{"formula": "hydroxylated α-Al2O3(0001), with 15.3 bridging OH per nm²", "case": "surface Al atom (bonded to 5 O; 1.4 Å below the adsorbate-free surface's top heavy atom) beside the adsorbed product of the step OH* + EtSH → SEt* + H2O, coverage 0.73 per nm²", "xc": "PBEsol ΔSCF on r2SCAN+rVV10 geometries", "remark": "its lab check passed, but had no case like this; the product may have lower forms", "core-level Al 2p3/2 binding-energy shift (relative to the substrate's own line) [eV]": 0.42}